Nb(110) with 3.3 Br per nm² on its terrace, etch step *NbBr + *Br → NbBr2(g) (the Nb is an adatom, and takes Br from the terrace), 1.23 nm² cell by r2SCAN+rVV10 (remark: the open-shell product is less sure) => zero-point correction to the reaction energy to the separated products -0.04 eV
ZrO₂:La,W (6.25 and 3.12 cat%, respectively) in the monoclinic P21/c phase, fully relaxed Zr₂₉La₂WO₆₄ supercell, one special quasi-random structure by HSE => average clamped static dielectric constant 21.6, lowest principal clamped static permittivity ε^S 17.8, second-largest principal static permittivity at constant strain 22.3, largest principal static relative permittivity ε^S 24.6
H-covered Si(001)-2×1, with one Ge atom just under the site, reaction GeH4(g) + H* → GeH3* + H2(g) (exchange with a surface group; the molecule's Ge atom gives one of its own H atoms to the leaving group, and takes the surface's) at a surface Si atom, 2.36 nm² cell by r2SCAN+rVV10 (remark: not checked against measurements) => reactant adsorption energy (negative if bound) -0.19 eV, reaction energy from separated reactants to separated products -0.30 eV, energy of reaction from isolated reactants to adsorbed products, before any product desorbs -0.33 eV, energy of desorption of the gaseous product 0.03 eV
amorphous Si₃N₄ with surface densities of 4.3 NH₂ and 4.3 NH per nm², bis(ethylcyclopentadienyl)ruthenium adsorbed on a full inhibitor layer of 1,2,4-triazole (bound by triazole + NH2* → C2H2N3* + NH3; 3.4 per nm²), supercell area 1.16 nm², p_gas = 10 Pa by transition-state theory on rev-vdW-DF2//r2SCAN+rVV10 (remark: not checked against measurements; one patch of a glass that a learned potential made; the slab has a lower form; with estimated vibrations) => log10 of the equilibrium site occupancy (fraction of sites) by the intact molecule at 250 °C, neglecting reactions -7.5
a single Co adatom on bare TaC(100), unreacted with the surface by r2SCAN+rVV10 (remark: this method missed its lab check) => energy gain on adsorption of an isolated atom, E(slab) + E(free atom) − E(adatom/slab) 2.98 eV
the Σ7 (321)[-111] symmetric tilt grain boundary in L12 Al3Sc by r²SCAN (remark: not checked against measurements) => grain boundary energy 1.118 J m-2, excess volume per unit area 0.48 angstrom
a-Ga₂O₃, interstitial H (charge 0; as unbonded H; nearest metals Ga at 2.6 Å, Ga at 2.9 Å, Ga at 2.9 Å, Ga at 2.9 Å and Ga at 3.0 Å) by LAK on r2SCAN geometries (remark: not checked against measurements; a learned potential made the glass; the structure isn't a minimum in HSE06; this form is never the stable one in HSE06) => rms EPR linewidth ΔB_rms (whole pattern, In, Ga and H hyperfine structure) 24.6 mT, RMS field spread σB of the whole In, Ga and H EPR hyperfine pattern about its center of gravity (largest single-nucleus contribution excluded) 2.1 mT, spin participation ratio (as a fraction of a cell of about 180 atoms) 0.013
a-TiO₂ with a surface OH coverage of 4.1 per nm², H2 adsorbed on a full inhibitor layer of butanethiol (bound by BuSH + OH* → C4H9S* + H2O; 2.7 per nm²), supercell area 1.46 nm², p_gas = 10 Pa by transition-state theory on ωB97M-V//r2SCAN+rVV10 (remark: r2SCAN+rVV10 missed its lab check on layers' densities and losses; one patch of a glass that a learned potential made) => log10 of the equilibrium site occupancy (fraction of sites) by the intact molecule at 250 °C, neglecting reactions -7.5
first intermediate in the aqueous cleavage of the Si-O bond of Si(OH)2F-OSi(OH)3 (a cluster model of SiO2) by water (helped by F⁻), 3 further explicit waters, etchant at 1 mol/L, associative path; at this point: adduct by B3LYP-D4/C-PCM => r(Si–O_leaving) 1.648 angstrom
wurtzite GaN alloyed with Yb at 25% of the cation sites, zero pressure, single Ga₃₆Yb₁₂N₄₈ SQS realization, lowest switching path found with all atoms free to move independently, 48 f.u. by HSE06 on r2SCAN+rVV10 geometries (remark: not checked against measurements) => polarisation switching barrier 75.1 meV per formula unit
gaseous InH(OMe)2, name: hydridodimethoxoindium by ωB97M-V without VV10//ωB97X-D3(BJ) => dipole moment 1.90 D
gas-phase addition reaction of RuOF₄ with NH₃ giving Ru(NH₂)(OH)F₄ by ωB97X-D3(BJ) (remark: spin-contaminated) => molar activation entropy from infinitely separated reactants along the singlet reaction path at 1 bar and 298 K -142.9 J/(mol K), ZPE(TS) − ΣZPE(isolated reactants) for the singlet path -3.6 kJ mol⁻¹
a-InGaZnO₄ model prepared by cooling at 270 K/ps, O atom (bonded to 2 In, 1 Ga and 1 Zn; 3.20 Å from the defect) at interstitial H (charge -1; as a hydroxyl; nearest metals Zn at 2.6 Å, Zn at 2.7 Å, Zn at 2.8 Å, In at 2.9 Å and In at 3.3 Å) by HSE06 on r2SCAN geometries (remark: such values missed their lab check; a learned potential made the glass; metals trap two of the electrons, and in HSE06 such forms are almost never as stable as charge +1; includes a lasting rearrangement of the glass; the sign means little, as η is near 1) => ¹⁷O QCC (C_Q) 1.12 MHz
(2×2)-O/Ru(0001) (0.25 ML, hcp hollow), surface Ru atom (bonded to 9 Ru, and to O of the adsorbate; 1.2 Å below the adsorbate-free surface's top heavy atom) beside intact adsorbed H2O, coverage = 0.99/nm2 by RPBE ΔSCF on r2SCAN+rVV10 geometries => binding energy Eb of the ruthenium 3d5/2 level with respect to the Fermi energy after calibration to one experimental line 279.71 eV, binding energy offset of the ruthenium 3d5/2 photoemission peak from the substrate's own peak -0.28 eV
CH3N(CH3)CH2CHN(CH3)CH3 adsorbed on Si-terminated CoSi2(111) by r2SCAN+rVV10//rev-vdW-DF2 (remark: the same calculation in rev-vdW-DF2 missed its lab check) => E_form (ref. CH₄(g), NH₃(g), H₂(g)) 4.88 eV
Si in Fd3̄m, potassium interstitial at the 30° Shockley partial, Burgers vector 1/6⟨112⟩, line along ⟨110⟩, glide plane (111), core structure: glide set, with its core atoms paired along the line, one defect per 15.4 Å of line by dielectric-dependent r2SCAN hybrid on r2SCAN geometries (remark: the same calculation in r2SCAN missed its lab check) => segregation energy to the dislocation for charge state +1, sign chosen so that positive means attraction 3.86 eV